{"compound": "pristine InP(110)", "system": "N atom (in C2H6N; bonded to 2 C, and to P of the surface) of reacted Sn(NMe2)4 (split into C6H18N3Sn (on In) and C2H6N (on P)), adsorption density 0.68 nm⁻²", "method": "r2SCAN ΔSCF on r2SCAN+rVV10 geometries", "remark": "not checked against measurements; other products may be lower", "core-level N 1s binding-energy shift (relative to N bonded to 2 C and Sn in gaseous Sn(NMe2)4) [eV]": 0.40, "initial-state part of the N 1s shift (relative to N bonded to 2 C and Sn in gaseous Sn(NMe2)4) [eV]": 1.91, "final-state (screening) part of the N 1s shift (relative to N bonded to 2 C and Sn in gaseous Sn(NMe2)4) [eV]": -1.51}